RPBE run on Au2Ta3C2 (space group P-3m1, no. 164), (0001) surface (remark: on (0001), next to Au) finished: barrier to splitting gaseous H2O in RPBE = 1.63 eV, transition-state energy for splitting H2O in RPBE = 1.63 eV, energy of H2O's fragments side by side in RPBE = 1.28 eV
the study of a defect (r²SCAN, against HSE06's band edges) run on CuDyS2 (space group R-3m, no. 166), phosphorus incorporated on the sulfur sublattice (P(S)) finished: defect's formation energy in mid-gap, under the growth that favours it = 2.11 eV
r2SCAN run on IrPrSi (space group I41md, no. 109) finished: formation energy = -1.0 eV/atom
r2SCAN run on Sc2Ba3O5Cl2 (space group I4/mmm, no. 139) finished: volume = 18 Å³/atom
r2SCAN run on MoAgO3 (space group Pm-3m, no. 221) finished: formation energy = -1.5 eV/atom
r²SCAN+rVV10 run on Ge6SiTe7 (space group R-3, no. 148) finished: computed band gap = 0.0 eV
r2SCAN run on GaInCd2Ge2N6 (space group Pna21, no. 33) finished: density = 6.71 g/cm³, energy above competing phases = 6 meV/atom, cohesive energy = 3.85 eV/atom
r²SCAN+rVV10 run on Ba2Sr2O7 (space group Pmma, no. 51) finished: magnetic moment = 0.0 μB/atom
r²SCAN+rVV10 run on HfY2CaSe6 (space group Pmn21, no. 31) finished: energy of a vacancy of Se in a face = 2.92 eV
r2SCAN run on Ta7IrLaK7O24 (space group F222, no. 22) finished: formation energy = -2.8 eV/atom
r2SCAN run on Ta5W17SiSb (space group I4mm), (001) surface finished: surface energy = 0.4 J/m2
HSE06 run on Sn7Ge3O20 (space group Cmmm, no. 65) finished: formation energy = -1.7 eV/atom
r2SCAN run on NiCo3Mo2Nb2Si4 (space group P1, no. 1) finished: shear modulus = 149 GPa, Young's modulus = 372 GPa
the study of doping limits (r²SCAN, against HSE06's band edges) run on Bi2Ba2O5 (space group P21/c, no. 14) finished: n-type doping limit below the conduction-band bottom = 0.25 eV, p-type doping limit above the valence-band top = 0.85 eV
r²SCAN+rVV10 run on MgSc3N (space group Pm-3m, no. 221), (110) surface finished: work function = 3.6 eV
r2SCAN run on PbW11V (space group I4/mmm, no. 139) finished: density = 17.41 g/cm³, energy above competing phases = 105 meV/atom, cohesive energy = 7.25 eV/atom, states at Fermi level = 0.41 per eV per atom
PBEsol run on Hf5PbSnB8 (space group P3m1) finished: density = 11.57 g/cm³, energy above competing phases = 53 meV/atom, states at Fermi level = 0.17 per eV per atom
r2SCAN run on cubic VSrO3 finished: mean surface energy of the equilibrium shape = 1.02 J/m², share of the equilibrium shape on its main form of face = 100 %, flatness of the equilibrium shape = 1, elongation of the equilibrium shape = 1, sphericity of the equilibrium shape = 0.95, formation energy of a 5 nm particle = -2.946 eV per atom
a learned potential, on a structure that the potential relaxed and DFT didn't run on Ti4N5 (space group I4/m, no. 87) finished: volume by a learned potential, on a structure that it relaxed and DFT didn't = 10.06 Å³ per atom, formation energy by a learned potential, on a structure that it relaxed and DFT didn't = -1.518 eV per atom, energy above rivals by a learned potential, on a structure that it relaxed and DFT didn't = 87 meV per atom
r²SCAN+D4 run on AuCu2Te3 (space group Cmcm, no. 63) finished: density = 7.87 g/cm³, energy above competing phases = 85 meV/atom, states at Fermi level = 0.40 per eV per atom
r2SCAN run on Sc3B2CHF (space group P3m1, no. 156) finished: bulk modulus = 126 GPa
LDA run on Ni4SmP2 (space group Pnnm, no. 58) finished: density = 8.42 g/cm³, states at Fermi level = 0.63 per eV per atom
r²SCAN+rVV10 run on wolframite-type MoMgO4 (space group P2/c, no. 13), (111) surface finished: surface energy = 0.9 J/m2
r2SCAN run on NiCu2Au5 (space group P4/mmm), (111) surface, no spin finished: work function = 4.9 eV
r2SCAN run on Ir2RhO6 (space group P42/mnm, no. 136) finished: volume = 11 Å³/atom
HSE06 run on K8Tl3Nb2O6F9 (space group I4/mmm) finished: computed least direct gap = 3.92 eV
the study of doping limits (r²SCAN, against HSE06's band edges) run on Zn2Ga2S5 (space group P21) finished: n-type doping limit below the conduction-band bottom = 1.12 eV
r²SCAN+rVV10 run on SnPb3Te4 (space group Pm-3m, no. 221) finished: bulk modulus = 45 GPa
HSE06 run on Th3CeO8 (space group Pm-3m, no. 221) finished: computed band gap = 3.5 eV
r²SCAN+rVV10 run on TiCu2BaS4 (space group P21/c, no. 14) finished: density = 4.22 g/cm³, energy above competing phases = -26 meV/atom, cohesive energy = 4.83 eV/atom
G₀W₀@r²SCAN (with r²SCAN's spin-orbit coupling added) run on BiTlLi4O6 (space group P2/c, no. 13) finished: computed least direct gap by G0W0 with spin-orbit coupling = 1.65 eV, computed excess of the least direct gap over the band gap by G0W0 with spin-orbit coupling = 0.00 eV
HSE06 run on double perovskite SmBa2SbO6 (remark: 4f levels left out) finished: computed band gap = 5.7 eV